Calculated properties

Compound	System	Method	Remark	Result
H-terminated Si(111) (apart from the reaction site)	band of the wag of BH2 bonded to Si (one mode per cell) at the reacting site after the step BH3(g) → BH2* + H* (at two neighbouring top atoms (bare Si and bare Si)), cell area 1.2 nm²	r²SCAN+rVV10	the product may have lower forms	ν̃_harm 878 1/cm; harmonic freq. (deuterated, H → D) 699 1/cm
α-cristobalite SiO2(101) with 4.9 single silanols per nm²	band of the O-H stretch of hydrogen-bonded OH bonded to Si (the lower in wavenumber of 2 such; one mode per cell) at the reacting site before the step O-Ru(C5H5)(CO)2* + H2O → O-Ru(OH)(CO)2* + CpH (earlier: RuCpEt(CO)2 binds at O-H and loses Et as C2H6), 1.6 nm² cell	r²SCAN+rVV10	such values missed their lab check in r2SCAN+rVV10	ν̃_harm 3472 1/cm; harmonic freq. (deuterated, H → D) 2532 1/cm
diamond (C)	$\mathrm{C_{i}}$-$\mathrm{Si_{C}}$ associate, charge +1, C1 but nearly Cs symmetry, local vibrational mode: the highest of 3, mainly a stretch of C-C	PBEsol at r²SCAN's lattice	-	ν$_{harm}$ 1876 1/cm
bare monoclinic HfO2(-111)	band of the Si-Cl stretch of Cl bonded to Hf and Si (mixed with the symmetric Si-Cl stretch of Cl bonded to Si; skeletal bend at Si bonded to three Cl and O; one mode per cell) at the reacting site after the step SiCl4 → SiCl3* + Cl*, 1.3 nm² cell	PBEsol	such values missed their lab check in r2SCAN+rVV10; the product may have lower forms	ν̃_harm 474 1/cm
OH-terminated amorphous InGaZnO$_4$ (6.9 OH nm⁻²)	band of the bend of OH bonded to Ga and In (the lower in wavenumber of 2 such; one mode per cell) at the reacting site before the step O-AlCl2* + H2O → O-AlCl(OH)* + HCl (earlier: AlCl3 monomer binds at O-H and loses Cl as HCl), cell area 1.2 nm²	PBEsol	such values missed their lab check in r2SCAN+rVV10; one small patch, and a learned potential made the glass	ν̃_harm 852 1/cm
Ge(100)-(2×1), with one OH and one H on each dimer, and every OH on the same side of the row	band of the rock of CH3 bonded to C (mixed with the rock of CH3 bonded to N; C-C stretch of CH3 bonded to C; the higher in wavenumber of 2 such; 4 modes per cell) at the reacting site after the step O-H* + Hf(NEtMe)4 → O-Hf(NEtMe)3* + HNEtMe, 1.3 nm² cell	PBEsol	the product may have lower forms	intensity-weighted mean harmonic frequency 1048 1/cm
β-phase Si$_3$N$_4$ (0001) surface with areal densities of 6.0 NH$_2$/nm² and 6.0 NH/nm²	band of the scissor of NH2 bonded to Hf (mixed with the scissor of NH2 bonded to Hf and Si; scissor of NH2 bonded to Si; 2 modes per cell) at the reacting site before the step N-HfCl(NH2)2* + NH3 → N-Hf(NH2)3* + HCl (earlier: HfCl4 binds at N-H and loses Cl as HCl, then NH3 replaces the grafted group's Cl with NH2, releasing HCl (twice)), cell area 1.5 nm²	r²SCAN+rVV10	such values missed their lab check in r2SCAN+rVV10	intensity-weighted mean harmonic frequency 1546 1/cm; harmonic freq. (deuterated, H → D) 1147 1/cm
bare Ir(111)	band of the scissor of CH2 bonded to C and Ir (mixed with the C-C stretch of CH2 bonded to C and Ir; one mode per cell) at the reacting site after the step Pt(MeCp)Me3 → C9H15Pt* + H* (Pt(MeCp)Me3 dissociates at a C-H bond of the ring's methyl), 1.0 nm² cell	PBEsol	such values missed their lab check in r2SCAN+rVV10; the product may have lower forms	ν̃_harm 1417 1/cm